PET-MAD-S 1.6 (machine-learned potential) predicts that Ca3F8Pb in P4/mmm, No. 123 has an elastic constant C44 of 30.93 GPa, a Poisson's ratio (Hill average) of 0.302, a longitudinal speed of sound in a polycrystal of 5.330 km/s, a transverse speed of sound in a polycrystal of 2.839 km/s and an elastic Debye temperature of 387.8 K. MACE-MPA-0 (machine-learned potential) predicts that Cr2TaW2 in I4/mmm, No. 139 has an elastic constant C44 of 69.57 GPa.